{"compound": "ordered IrIn₀.₅Ga₀.₅", "space_group": "P4/mmm", "method": "HSE12s", "computed Eg [eV]": 0.00}
{"compound": "ordered Ge₀.₅Sn₀.₅", "space_group": "Pmma", "system": "lattice parameters set to SiSn values", "method": "DFT-HSE06", "computed Eg [eV]": 0.00}
{"compound": "KLaRbTe₄Y", "space_group": "P2/m", "system": "+0.8% isotropic strain within the (001) plane", "method": "DD-RSH-CAM", "computed Eg [eV]": 2.57}
{"compound": "antiperovskite CCo₃Mg", "method": "DFT (LDA)", "computed Eg [eV]": 0.00}
{"compound": "ordered PbSn₂Se₂.₅Te₀.₅", "space_group": "P3m1", "method": "DFT-HSE06", "computed Eg [eV]": 0.40}
{"compound": "wurtzite-stannite Cu₂S₄SnZn", "method": "LAK", "computed Eg [eV]": 0.67}
{"compound": "AuNi₂Sn", "space_group": "P4/mmm", "method": "DFT-HSE06", "computed Eg [eV]": 0.00}
{"compound": "ordered Ba₀.₅Sr₀.₅Au₂AgZn₂", "space_group": "C2/m", "method": "vdW-DF-cx", "computed Eg [eV]": 0.00}
{"compound": "HP3-S₂Si", "system": "+1% axial strain in the [100] direction", "method": "GLLB-SC", "computed Eg [eV]": 5.41}
{"compound": "ordered Cs₀.₅Rb₀.₅Te", "space_group": "Pmc2₁", "system": "+1% isotropic strain within the (001) plane", "method": "DFT (LDA)", "remark": "doubtful: the k-points may have missed a band edge, or a crossing of bands", "computed Eg [eV]": 0.91}
{"compound": "SmYO2Br2", "space_group": "Imma", "system": "-1% biaxial strain in the (001) plane", "method": "r2SCAN+SOC", "remark": "doubtful: the gap is so narrow that the bands may be crossed or inverted", "computed Eg [eV]": 0.12}
{"compound": "AlS", "space_group": "P63/mmc", "system": "at 6 GPa", "method": "HSE06+D3", "computed Eg [eV]": 1.86}